Simulation summary

Q: What does PBEsol give for the (001) facet of PuSb in Fm-3m, no. 225 (12.3 Å film)?
A: The density of states within about 0.2 eV of the Fermi level is 4.898 states/eV per atom, the spin polarisation near the Fermi level is 97.08 % and the largest spin moment on one atom is 4.915 μB.

Q: What does BLYP give for a slab cut parallel to the (100) plane of W5Mo4 (about 9 Å thick, with Ta for the outermost W) (remark: doubtful)?
A: The density of states within about 0.2 eV of the Fermi level is 0.878 states/eV per atom.

Q: What does r2SCAN give for Au4InGa2 in R-3m, no. 166?
A: The density of states within about 0.2 eV of the Fermi level is 0.366 states/eV per atom.

Task: estimate the r2SCAN+rVV10 result for the (10-10) facet of Hf3PdNi2Al3 in P-62m, no. 189 (12.0 Å film).
Answer: density of states within about 0.2 eV of the Fermi level 0.518 states/eV per atom

Task: estimate the HSE06 result for a slab cut parallel to the (110) plane of MoIr (about 10 Å thick ({100} on the underlying cubic axes), with Rh for the outermost Ir).
Answer: density of states within about 0.2 eV of the Fermi level 0.653 states/eV per atom

Task: estimate the HSE06 result for the (001) facet of Ba5As2 in C2/c, no. 15 (12.9 Å film).
Answer: density of states within about 0.2 eV of the Fermi level 0.601 states/eV per atom

Q: What does PBEsol give for the (100) facet of TaAu5 in C2/m, no. 12 (6.0 Å film)?
A: The density of states within about 0.2 eV of the Fermi level is 0.532 states/eV per atom.

Task: estimate the r2SCAN+rVV10 result for the (010) facet of Ca3Zn4 in Immm, no. 71 (8.8 Å film).
Answer: density of states within about 0.2 eV of the Fermi level 0.783 states/eV per atom